DFT results

According to DFT (r2SCAN), Ca5Sn3 in I4/mcm has a plasma energy ħω_p of 0.93 eV, an rms electron group velocity at EF of 2.15 ×10⁵ m/s, a bulk resistivity × electron mean free path of 145 ×10⁻¹⁶ Ω m², a lowest free-carrier plasma energy of 0.92 eV, a largest intraband plasma frequency of 0.95 eV and a best-axis ρλ of 121 ×10⁻¹⁶ Ω m². According to DFT (r2SCAN), AgNbS2 in P63/mmc has a plasma energy ħω_p of 0.87 eV, an rms electron group velocity at EF of 2.50 ×10⁵ m/s, a bulk resistivity × electron mean free path of 175 ×10⁻¹⁶ Ω m², a lowest free-carrier plasma energy of 0.82 eV, a largest intraband plasma frequency of 0.90 eV and a best-axis ρλ of 151 ×10⁻¹⁶ Ω m². According to DFT (r2SCAN), Zr4Ti2In3N3 in C2/c has a plasma energy ħω_p of 2.77 eV, an rms electron group velocity at EF of 3.25 ×10⁵ m/s, a bulk resistivity × electron mean free path of 22.4 ×10⁻¹⁶ Ω m², a lowest free-carrier plasma energy of 2.70 eV, a largest intraband plasma frequency of 2.82 eV and a best-axis ρλ of 20.2 ×10⁻¹⁶ Ω m². According to DFT (r2SCAN), Ni2RhCu2 in C2/m has a plasma energy ħω_p of 4.63 eV, an rms electron group velocity at EF of 3.14 ×10⁵ m/s, a bulk resistivity × electron mean free path of 9.34 ×10⁻¹⁶ Ω m², a lowest free-carrier plasma energy of 4.13 eV, a largest intraband plasma frequency of 5.11 eV and a best-axis ρλ of 8.26 ×10⁻¹⁶ Ω m². At the DFT (r2SCAN) level, Fe2Rh3Pd3 in Pmmm shows a plasma energy ħω_p of 5.46 eV, an rms electron group velocity at EF of 4.42 ×10⁵ m/s, a bulk resistivity × electron mean free path of 8.64 ×10⁻¹⁶ Ω m², a lowest free-carrier plasma energy of 5.02 eV, a largest intraband plasma frequency of 5.79 eV and a best-axis ρλ of 7.59 ×10⁻¹⁶ Ω m². At the DFT (r2SCAN) level, La2Ni4Zn5 in Fmmm shows a plasma energy ħω_p of 3.03 eV, an rms electron group velocity at EF of 3.43 ×10⁵ m/s, a bulk resistivity × electron mean free path of 19.7 ×10⁻¹⁶ Ω m², a lowest free-carrier plasma energy of 2.90 eV, a largest intraband plasma frequency of 3.23 eV and a best-axis ρλ of 19.0 ×10⁻¹⁶ Ω m². According to DFT (r2SCAN), Cr5Si3B in P63/mcm has a plasma energy ħω_p of 2.93 eV, an rms electron group velocity at EF of 2.44 ×10⁵ m/s, a bulk resistivity × electron mean free path of 15.3 ×10⁻¹⁶ Ω m², a lowest free-carrier plasma energy of 2.25 eV, a largest intraband plasma frequency of 3.96 eV and a best-axis ρλ of 8.56 ×10⁻¹⁶ Ω m². According to DFT (r2SCAN), Ca2Ni3CuGa4 in P-4m2 has a plasma energy ħω_p of 4.90 eV, an rms electron group velocity at EF of 5.47 ×10⁵ m/s, a bulk resistivity × electron mean free path of 11.8 ×10⁻¹⁶ Ω m², a lowest free-carrier plasma energy of 3.88 eV, a largest intraband plasma frequency of 5.34 eV and a best-axis ρλ of 9.81 ×10⁻¹⁶ Ω m². At the DFT (r2SCAN) level, LaMgAgGa in F-43m shows a plasma energy ħω_p of 4.84 eV, an rms electron group velocity at EF of 7.19 ×10⁵ m/s and a bulk resistivity × electron mean free path of 15.4 ×10⁻¹⁶ Ω m². At the DFT (r2SCAN) level, Au5InTe in P4/mmm shows a plasma energy ħω_p of 5.72 eV, an rms electron group velocity at EF of 8.47 ×10⁵ m/s, a bulk resistivity × electron mean free path of 14.0 ×10⁻¹⁶ Ω m², a lowest free-carrier plasma energy of 5.68 eV, a largest intraband plasma frequency of 5.80 eV and a best-axis ρλ of 13.5 ×10⁻¹⁶ Ω m². According to DFT (r2SCAN), Sc3AlO in Cmmm has a plasma energy ħω_p of 2.59 eV, an rms electron group velocity at EF of 2.94 ×10⁵ m/s, a bulk resistivity × electron mean free path of 22.6 ×10⁻¹⁶ Ω m², a lowest free-carrier plasma energy of 2.42 eV, a largest intraband plasma frequency of 2.70 eV and a best-axis ρλ of 19.8 ×10⁻¹⁶ Ω m². According to DFT (r2SCAN), Au8In2Sb in P-1 has a plasma energy ħω_p of 5.50 eV, an rms electron group velocity at EF of 8.99 ×10⁵ m/s, a bulk resistivity × electron mean free path of 15.3 ×10⁻¹⁶ Ω m², a lowest free-carrier plasma energy of 4.62 eV, a largest intraband plasma frequency of 6.27 eV and a best-axis ρλ of 11.9 ×10⁻¹⁶ Ω m². At the DFT (r2SCAN) level, TiRu3Al2 in P4/mmm shows a plasma energy ħω_p of 5.87 eV, an rms electron group velocity at EF of 5.01 ×10⁵ m/s, a bulk resistivity × electron mean free path of 8.37 ×10⁻¹⁶ Ω m², a lowest free-carrier plasma energy of 5.55 eV, a largest intraband plasma frequency of 6.02 eV and a best-axis ρλ of 8.20 ×10⁻¹⁶ Ω m². According to r2SCAN+rVV10, NiSeS in P3m1 has a plasma energy ħω_p of 4.02 eV, an rms electron group velocity at EF of 4.99 ×10⁵ m/s, a bulk resistivity × electron mean free path of 16.0 ×10⁻¹⁶ Ω m², a lowest free-carrier plasma energy of 4.01 eV, a largest intraband plasma frequency of 4.04 eV and a best-axis ρλ of 15.2 ×10⁻¹⁶ Ω m². According to DFT (r2SCAN), BaCaMg10 in Pmmm has a plasma energy ħω_p of 4.28 eV, an rms electron group velocity at EF of 5.80 ×10⁵ m/s, a bulk resistivity × electron mean free path of 17.3 ×10⁻¹⁶ Ω m², a lowest free-carrier plasma energy of 3.82 eV, a largest intraband plasma frequency of 4.95 eV and a best-axis ρλ of 13.9 ×10⁻¹⁶ Ω m². According to r2SCAN+rVV10, Eu4P2I3 in P-3m1 has a plasma energy ħω_p of 0.84 eV, an rms electron group velocity at EF of 0.85 ×10⁵ m/s, a bulk resistivity × electron mean free path of 65.7 ×10⁻¹⁶ Ω m², a lowest free-carrier plasma energy of 0.13 eV, a largest intraband plasma frequency of 1.02 eV and a best-axis ρλ of 44.5 ×10⁻¹⁶ Ω m². At the DFT (r2SCAN) level, Mg2Zr2Pd3 in R3m shows a plasma energy ħω_p of 2.15 eV, an rms electron group velocity at EF of 2.91 ×10⁵ m/s, a bulk resistivity × electron mean free path of 33.5 ×10⁻¹⁶ Ω m², a lowest free-carrier plasma energy of 2.09 eV, a largest intraband plasma frequency of 2.27 eV and a best-axis ρλ of 31.4 ×10⁻¹⁶ Ω m². At the DFT (r2SCAN) level, ScZr2Ni in Cmcm shows a plasma energy ħω_p of 2.82 eV, an rms electron group velocity at EF of 2.56 ×10⁵ m/s, a bulk resistivity × electron mean free path of 16.5 ×10⁻¹⁶ Ω m², a lowest free-carrier plasma energy of 2.52 eV, a largest intraband plasma frequency of 3.14 eV and a best-axis ρλ of 13.2 ×10⁻¹⁶ Ω m². At the DFT (r2SCAN) level, Ca2CuGe3 in P6/mmm shows a plasma energy ħω_p of 2.89 eV, an rms electron group velocity at EF of 5.20 ×10⁵ m/s, a bulk resistivity × electron mean free path of 32.2 ×10⁻¹⁶ Ω m², a lowest free-carrier plasma energy of 2.48 eV, a largest intraband plasma frequency of 3.56 eV and a best-axis ρλ of 22.9 ×10⁻¹⁶ Ω m². At the DFT (r2SCAN) level, CuZnS2 in P-4m2 shows a plasma energy ħω_p of 3.65 eV, an rms electron group velocity at EF of 3.64 ×10⁵ m/s, a bulk resistivity × electron mean free path of 14.9 ×10⁻¹⁶ Ω m², a lowest free-carrier plasma energy of 2.97 eV, a largest intraband plasma frequency of 3.95 eV and a best-axis ρλ of 13.0 ×10⁻¹⁶ Ω m². According to DFT (r2SCAN), Hf3RhO in Cmcm has a plasma energy ħω_p of 3.57 eV, an rms electron group velocity at EF of 4.42 ×10⁵ m/s, a bulk resistivity × electron mean free path of 17.7 ×10⁻¹⁶ Ω m², a lowest free-carrier plasma energy of 2.71 eV, a largest intraband plasma frequency of 4.22 eV and a best-axis ρλ of 13.3 ×10⁻¹⁶ Ω m². At the DFT (r2SCAN) level, MnFe3Al in P21/c shows a plasma energy ħω_p of 4.37 eV, an rms electron group velocity at EF of 4.07 ×10⁵ m/s, a bulk resistivity × electron mean free path of 14.1 ×10⁻¹⁶ Ω m², a lowest free-carrier plasma energy of 4.05 eV, a largest intraband plasma frequency of 4.58 eV and a best-axis ρλ of 13.5 ×10⁻¹⁶ Ω m². According to DFT (r2SCAN), Hf3CN2 in Immm has a plasma energy ħω_p of 7.11 eV, an rms electron group velocity at EF of 9.72 ×10⁵ m/s, a bulk resistivity × electron mean free path of 9.80 ×10⁻¹⁶ Ω m², a lowest free-carrier plasma energy of 6.16 eV, a largest intraband plasma frequency of 7.92 eV and a best-axis ρλ of 8.36 ×10⁻¹⁶ Ω m². At the DFT (r2SCAN) level, MgPt2AuO6 in Cmmm shows a plasma energy ħω_p of 2.32 eV, an rms electron group velocity at EF of 3.29 ×10⁵ m/s, a bulk resistivity × electron mean free path of 31.1 ×10⁻¹⁶ Ω m², a lowest free-carrier plasma energy of 1.21 eV, a largest intraband plasma frequency of 3.14 eV and a best-axis ρλ of 18.6 ×10⁻¹⁶ Ω m².